* CdSnGeAsP (P1): r²SCAN root-mean-square displacement of germanium atoms along a at 298 K 0.101 Å, rms displacement of Ge along the b axis at 298 K 0.105 Å, r.m.s. amplitude of thermal vibration of Ge along the c-axis at T = 298 K 0.099 Å, root-mean-square displacement of arsenic atoms along a at 298 K 0.097 Å, rms displacement of As along the b axis at 298 K 0.105 Å, r.m.s. amplitude of thermal vibration of As along the c-axis at T = 298 K 0.103 Å
* P63/mmc Ru(10-10) on Fm-3m PbS(100): r²SCAN+rVV10 with HSE06 band edges (remark: this method failed a lab check: a barrier's change between two metals on one substrate) Schottky barrier height for electrons 0.06 eV